First-principles data

* amorphous HfO₂ with 6.7 OH/nm², reaction O-H* + ZrCp(NMe2)3 → O-Zr(C5H5)(NMe2)2* + HNMe2 (ZrCp(NMe2)3 = (cyclopentadienyl)tris(dimethylamido)zirconium) at a full inhibitor layer of aniline (bound by aniline + OH* → C6H6N* + H2O; 4.2 per nm²), 1.19 nm² cell: r2SCAN+rVV10 (remark: not checked against measurements; a surface atom is drawn up, over an unknown barrier; from a constrained structure, not a true saddle; one patch of a glass that a learned potential made) transition-state energy (relative to the separated reactants) 1.31 eV, activation barrier (from the adsorbed state) 2.06 eV
* TiN(100) (clean surface), dicobalt hexacarbonyl tert-butylacetylene adsorbed, 1.16 nm² cell: optB88-vdW//r2SCAN+rVV10 (remark: not checked against measurements; the adsorbed molecule has a nearly broken bond) molecular adsorption energy (negative if bound) -2.51 eV